{"compound": "Sc2In2AlN5", "space_group": "R3m, #160", "method": "SCAN", "calculated E_g^dir [eV]": 2.698}
{"compound": "InGaSTe", "space_group": "Pmn21, #31", "method": "HSE06@PBE", "remark": "doubtful", "calculated band-gap energy [eV]": 1.15}
{"compound": "Sc3GaO6", "space_group": "R3, #146", "system": "at 12 gigapascals", "method": "PBE", "average electron effective mass [mₑ]": 2.03}
{"compound": "Cu4Al3", "space_group": "C2/m, #12", "system": "(001) biaxial strain, ε = +1%", "method": "PBEsol", "calculated band-gap energy [eV]": 0.00, "experiment": "unstrained Cu4Al3 (monoclinic): band gap 0 eV (metallic, no gap)"}